C8H8N18O8 (space group P-1), +1% biaxial strain in the (001) plane by HSE06+D3 -> calculated smallest direct gap 2.951 eV, hole effective mass mh* harmonically averaged over directions 5.349 m_0, strain energy Es 0.134 meV/atom, average in-plane stress (σxx + σyy)/2 (tensile > 0) 0.298 GPa
LaBiCu2O4 (lanthanum bismuth copper oxide) (space group P-3m1) by PBEsol -> calculated smallest direct gap 1.562 eV
C4H4O2 (space group P21), +1% biaxial strain in the (001) plane by DD-RSH-CAM -> calculated smallest direct gap 7.555 eV
Al2Si2O7 (space group P21/c) by HSE06 -> calculated smallest direct gap 7.119 eV
Sc2Sb2Se3Te3 (space group Pm), at 4 GPa by HSEsol -> calculated smallest direct gap 0.594 eV
C16H48Ge4In2P2 (space group P-1) by rVV10 -> calculated smallest direct gap 3.381 eV
LuAuO2 (lutetium gold oxide) (space group R-3m) by PBEsol -> calculated smallest direct gap 2.453 eV
Cd2Hg3S5 (cadmium mercury sulfide) (space group R3m), -2.4% uniaxial strain along [1-100] by PBEsol (remark: doubtful: the gap is so narrow that the bands may be crossed or inverted) -> calculated smallest direct gap 0.071 eV
C4Cl3CoO4Ge (space group R3), at 2 GPa by HSE06+D3(BJ) -> calculated smallest direct gap 4.662 eV
KHgO (potassium mercury oxide) (space group C2/m) by PBEsol -> calculated smallest direct gap 1.002 eV
face-centered cubic argon, at 6 GPa by DD-r2SCANH -> calculated smallest direct gap 14.26 eV; vs observed: Ar (fcc, Fm-3m) at ambient pressure: band gap = 14.2 eV
CBrN (space group Pmmn) by HSE06+D3 -> calculated smallest direct gap 6.519 eV
CS2 (space group Cmce) by evGW@r2SCAN -> calculated smallest direct gap 6.955 eV
Zr2Sn2PtSe10 (zirconium tin platinum selenide) (space group P3m1) by r2SCAN+rVV10 -> calculated smallest direct gap 1.052 eV
In2Au2S3Te (space group C2) by AM05 -> calculated smallest direct gap 0.856 eV
SnSeTe (space group I212121) by HSE06 -> calculated smallest direct gap 2.002 eV, median of the energy distribution of optical transitions 4.964 eV
Mg4KPAs2 (space group P4/mmm) by PBEsol -> calculated smallest direct gap 1.194 eV
LaSO (space group Cmce) by GW (G0W0 from r2SCAN) -> calculated smallest direct gap 3.855 eV
Mg6SeS2Te3 (space group P31m), -0.5% biaxial strain in the (0001) plane by HSE06 -> calculated smallest direct gap 2.431 eV, strain energy Es 0.348 meV/atom, average in-plane stress (σxx + σyy)/2 (tensile > 0) -0.384 GPa
GaPbIO6 (space group P312) by B3LYP -> calculated smallest direct gap 3.774 eV
Ba2MoO5 (barium molybdenum oxide) (space group I4mm) by HSE06 -> calculated smallest direct gap 4.812 eV
C7H6Bi2 (space group P21) by evGW0@PBEsol -> calculated smallest direct gap 2.628 eV
MgSbS2I (space group C2/m), on the lattice of MgSbSe2I by PBEsol+D3 -> calculated smallest direct gap 0.968 eV
Bi2Sb2SeTe5 (space group Cm), +1.5% shear strain between [100] and [010] by r2SCAN -> calculated smallest direct gap 0.452 eV